When an inhibitor layer of CF3C2H4SH (bound by CF3C2H4SH + OH* → C3H4SF3* + H2O) on amorphous HfO2 with 6.7 OH per nm² (1.19 nm² cell, 0.8 molecules per nm²) is calculated with r2SCAN+rVV10 (remark: one patch of a glass that a learned potential made), the slab HOMO energy vs. vacuum is -5.97 eV and the lowest unoccupied level of the slab relative to vacuum is -1.65 eV.